| Crystal | Theory | Reaction entropy change ΔS at 298 K and a pressure of 1 bar [J/(mol K)] | ΔZPE of reaction [kJ/mol] |
|---|---|---|---|
| gas-phase formation of TiHBr3 and SiH3SiH2Br from TiBr4 and Si2H6 via ligand exchange | ωB97X-D3(BJ) | 35.7 | -1.7 |